DFT results

quartz-type GeO2; DFT-PBEsol; formation energy from the elements: -1.54 eV/atom; vs observed: formation enthalpy -131.7 kcal/mol, or -1.904 eV/atom (quartz type)
MoWSe2Te2 [P3m1, trigonal]; DFT (LDA) (remark: doubtful: it includes the strain energy of another functional's geometry); formation energy from the elements: -0.33 eV/atom
MoSnS2Se2 [Cm, monoclinic]; DFT-r2SCAN (remark: doubtful: it includes the strain energy of another functional's geometry); formation energy from the elements: -0.43 eV/atom
alpha-ZnSO4; MACE-MPA-0 (machine-learned potential); formation energy from the elements: -1.58 eV/atom; vs observed: formation enthalpy -983 kJ/mol (298 K)